{"formula": "amorphous InGaZnO4", "case": "O atom (bonded to 3 In; 3.68 Å from the defect) at interstitial H (charge -1; as a hydroxyl; nearest metals Zn at 2.5 Å, Zn at 2.6 Å, In at 2.6 Å, In at 2.8 Å and Ga at 2.9 Å)", "xc": "LAK on r2SCAN geometries", "remark": "such values missed their lab check; a learned potential made the glass; metals trap two of the electrons, and in HSE06 such forms are almost never as stable as charge +1; includes a lasting rearrangement of the glass", "¹⁷O quadrupole coupling constant (C_Q) [MHz]": 4.90}
{"formula": "the aqueous oxidation of the Si-H bond of Si(BH3⁻)(SiH3)(OH)-H (a cluster model of silicon with boron) by H2O2", "case": "3 further explicit waters, etchant at 1 mol/L, one-step oxidation", "xc": "ωB97M-V/SMD//B3LYP-D4", "remark": "this method missed its lab check; probably too high, as this functional overestimates saddles with a long O-O bond", "electronic energy of the transition state relative to the separated reactants (Si-O forms, H-O forms, Si-H breaks, O-O breaks and 4 H transfers) [kJ/mol]": 93.0}
{"formula": "dissociation of Mo(NH3)Cl* into MoCl* and NH3* on Mo/N-terminated β-Mo2N(001)", "xc": "rev-vdW-DF2", "remark": "this method puts whole depositions too far uphill; the program warned about an electronic state", "ΔE_rxn (species adsorbed separately) [eV]": -0.08}
{"formula": "adsorbate-free Ru(0001)", "case": "C atom (bonded to 3 H and Si; C-Si 1.89 Å) of intact adsorbed SiHMe3, adsorbed at an areal density of 0.99/nm²", "xc": "RPBE ΔSCF on r2SCAN+rVV10 geometries", "remark": "not checked against measurements; at best metastable, as a reacted form is lower", "core-level C 1s binding-energy shift (relative to C bonded to 3 H and Si in gaseous SiHMe3, after adding the adsorbate-free surface's work function) [eV]": -1.52}
{"formula": "gas-phase reaction CoCp2 → Co + [CH]1[CH][CH][CH]([CH]2[CH][CH][CH][CH]2)[CH]1", "xc": "RPBE//PBE0-D3(BJ)", "remark": "not checked against measurements; a ground state's spin is unsure", "reaction enthalpy at 298 K [kJ/mol]": 438.4}
{"formula": "diamond cubic Si", "sg": "Fd-3m", "case": "Ta on Si's site, charge +1, Ta relaxed off the site, no free-carrier scattering, 1e20 defects/cm³", "xc": "HSE06 (partly with r2SCAN force constants) + T-matrix and Boltzmann transport", "remark": "the same calculation in r2SCAN missed its lab check on dopants that give free carriers; from a small supercell, whose images affect the defect strongly", "thermal conductivity (lattice part, 200 K) [W/(m K)]": 64.3, "thermal conductivity (lattice part, 400 K) [W/(m K)]": 40.4, "thermal conductivity (lattice part, 600 K) [W/(m K)]": 30.9}
{"formula": "SiC", "sg": "P63mc", "case": "slip by 1/3[2-1-10] on (0001), 4H polytype, in the shuffle set, with 2×10²⁰ free holes per cm³", "xc": "DFT-r2SCAN", "remark": "not checked against measurements", "unstable stacking-fault energy, relaxed only along the normal [mJ/m²]": 4271, "position of the unstable stacking fault as a fraction of the slip vector (normal relaxation only)": 0.5, "ideal shear strength (atoms relaxed only normal to the slip plane) [GPa]": 44.85}
{"formula": "the gas-phase dissociation Si(NMe2)3(NEtMe) → Si(NMe2)3 + NEtMe", "xc": "PBE0-D3(BJ)//ωB97X-D3(BJ)", "remark": "not checked against measurements", "dissociation energy at 0 K [eV]": 3.98}
{"formula": "SiGe (space group F-43m) doped with 8.7×10²⁰ cm⁻³ Sb occupying 3.7% of the Ge sublattice", "case": "ordered alloy, periodic dopants in charge state q = 0, undoped lattice parameters from r2SCAN, w/o SOC", "xc": "DFT-r2SCAN", "remark": "the same calculation in HSE06 missed its lab check", "Fermi level relative to the valence band maximum [eV]": 1.019, "electron effective mass from the plasma frequency [m0]": 0.379, "bare plasma energy [eV]": 1.78}
{"formula": "tetragonal SnO2 (P42/mnm) doped with 8.6×10²⁰ cm⁻³ Sb (3.12% of the Sn sites)", "case": "periodic neutral impurities, r2SCAN lattice of the undoped host, spin-orbit coupling neglected", "xc": "DFT-r2SCAN", "remark": "not checked against measurements", "Ω_cell × rms electron–dopant matrix element Mkk′ for k and k′ 0.66 Å⁻¹ apart at 1.28 eV from the band edge [eV Å³]": 110}
{"formula": "amorphous HfO2 with 6.7 OH per nm²", "case": "surface Hf atom (bonded to 6 O, and to N of the adsorbate; 3.2 Å below the adsorbate-free surface's top heavy atom) beside intact adsorbed trimethyl(pyrrolidino)silane, coverage 0.84 per nm²", "xc": "PBEsol ΔSCF on r2SCAN+rVV10 geometries", "remark": "its lab check passed, but had no case like this; one small patch, and a learned potential made the glass; its calibration, in a metal, may not carry over; less sure for a transition metal in a compound", "Hf 4f7/2 core ionization energy (relative to the vacuum level of the surface with no adsorbate, calibrated using one experimental peak) [eV]": 20.44}
{"formula": "gas-phase reaction In(NEtMe)3 + H2S → In(NEtMe)2(SH) + HNEtMe", "xc": "ωB97M-V", "transition-state imaginary wavenumber (magnitude) [cm-1]": 228, "TS S-H bond distance (cleaving bond) [angstrom]": 1.436, "TS In-N bond distance (cleaving bond) [angstrom]": 2.116, "transition-state N-H bond length (bond being formed) [angstrom]": 1.718, "transition-state In-S bond length (bond being formed) [angstrom]": 2.857}
{"formula": "amorphous Al2O3 with 7.2 OH per 100 Å² of surface", "case": "reaction O-H* + Ru(cymene)(chd) → O-Ru(chd)(cymene·H)* (Ru(cymene)(chd) = (1,3-cyclohexadiene)(p-cymene)ruthenium), lateral cell area: 1.11 nm²", "xc": "ωB97M-V//r2SCAN+rVV10", "remark": "r2SCAN+rVV10 missed its lab check on barriers; a lower path may exist; an approximate top, which may be no true saddle; crowded by its periodic images; includes a surface proton's move; one patch of a glass that a learned potential made; the slab has a lower form", "activation barrier from the adsorbed state [eV]": 2.32}
{"formula": "the reaction SiHBr2* → SiHBr* + Br* on Si/Ti-terminated C54-TiSi2(131) (axes a < b < c)", "xc": "r2SCAN+rVV10//rev-vdW-DF2", "remark": "the same calculation in rev-vdW-DF2 missed its lab check", "forward barrier Ea,fwd, referenced to the adsorbed reactant [eV]": 0.07}
{"formula": "bare monoclinic ZrO2(-111)", "case": "surface Zr atom (bonded to 6 O, and to I of the adsorbate; 1.3 Å below the adsorbate-free surface's top heavy atom; one of 3 alike) beside reacted SiH2I2 (split into H2ISi (on O and Zr) and I (on Zr)), coverage 0.75 per nm²", "xc": "r2SCAN ΔSCF on r2SCAN+rVV10 geometries", "remark": "its lab check passed, but had no case like this; other products may be lower; less sure for a transition metal in a compound", "Zr 3d5/2 BE shift from the substrate signal [eV]": -0.04, "Zr 3d5/2 core-level shift excluding final-state screening, relative to the same line of the substrate [eV]": 0.06, "final-state contribution to the Zr 3d5/2 core-level shift relative to the substrate peak [eV]": -0.10}
{"formula": "hydroxylated SiO2(101) in the α-cristobalite phase with 4.9 single (Q³) silanol sites per nm²", "case": "reaction O-H* + MoO2Cl2 → O-MoO2Cl* + HCl at a full inhibitor layer of (dimethylamino)trimethylsilane (bound by SiMe3(NMe2) + H* → SiC3H9* + C2H7N; 2.5 per nm²), less one molecule per cell,, 10 Pa gas pressure, 1.63 nm² cell", "xc": "transition-state theory on rev-vdW-DF2//r2SCAN+rVV10", "remark": "not checked against measurements; with estimated vibrations", "Arrhenius activation energy at 400 °C, relative to the adsorbed state [eV]": 0.79, "lg(k/s⁻¹) for the reaction starting from the adsorbed state, 400 °C": 7.3, "base-10 logarithm of the reverse rate coefficient in s⁻¹ at 400 °C": 10.6, "log10 of the reactive sticking probability at 400 °C": -6.5}